Computed values

gas-phase dissociative electron attachment e⁻ + 2-C5F8 → CF3CF2CCCF2 + F⁻, parent molecule: octafluoro-2-pentyne by PBE0-D3(BJ)//ωB97X-D3(BJ) (remark: not checked against measurements) => thermochemical threshold energy at 0 K 1.39 eV
the gas-phase ion-pair formation e⁻ + SnMe3(O2CH) → SnMe2(O2CH)⁺ + CH3⁻ + e⁻ by PBE0-D3(BJ)//ωB97X-D3(BJ) (remark: not checked against measurements) => thermochemical threshold energy at 0 K 9.11 eV